With DFT-PBEsol, we obtain for Sc4P3S in Cmmm (-0.8% biaxial strain in the (100) plane) a volume per atom of 18 A^3/atom.
With AM05, we obtain for Ge2S3Sn in Pmmn a volume per atom of 22 A^3/atom.
Calculations on AgAl2CuS3Te in P1 (P1 order with 67% unlike pairs) with PET-OMat-S (machine-learned potential) yield a volume per atom of 22 A^3/atom.
With DFT-PBEsol, we obtain for F2H4K3Tl3 in C2 a volume per atom of 21 A^3/atom.
Calculations on stannite BeCu2Se4Sn with PET-OMAD-S (machine-learned potential) yield a volume per atom of 21 A^3/atom.
With optB86b-vdW, we obtain for PtPdZnGa in P4mm a volume per atom of 14 A^3/atom.
With PET-MAD-S 1.6 (machine-learned potential), we obtain for ScInCS in P2/m (+0.5% uniaxial strain along [001]) a volume per atom of 16 A^3/atom.
With rev-vdW-DF2, we obtain for ClGaS in R3m a volume per atom of 23 A^3/atom.